Calculated properties

According to HSE, interstitial O near the HfO2/Ge(001) interface (1.1 Å into the Ge from interface 1, the upper (001) face of Ge against HfO2, bonded to 2 Ge at charge +2, bonded to 1 Ge + 1 Hf at charge -2) (remark: one site in one model; includes a wider rearrangement of the stack; not converged with the cell's size; this method missed its lab check) has a transition level above valence band of Ge (+2/0) of 0.39 eV, a transition level below conduction band of Ge (+2/0) of 0.28 eV, a transition level above valence band of amorphous HfO2 (+2/0) of 2.26 eV and a transition level below conduction band of amorphous HfO2 (+2/0) of 3.29 eV.